crystal; system; functional; remark; isotropic hyperfine parameter a for ¹¹B [MHz]; axial part b of the boron-11 hyperfine tensor (where A∥ = a + 2b) [MHz]; e²qQ/h for ¹¹B [MHz]; net unpaired spin inside the atomic Voronoi polyhedron [electrons]
zinc-blende BN; O-H pair (O_N–H_i), charge +1, spin 1/2, about C3v symmetry, nucleus: B with 4 N at 1.55 to 1.59 Å, 2.68 Å from the atom with the most spin, mean of 6 alike; DD-PBE0 on HSE06 geometries; this charge is never the stable one; 2.56; 1.07; -0.28; 0.003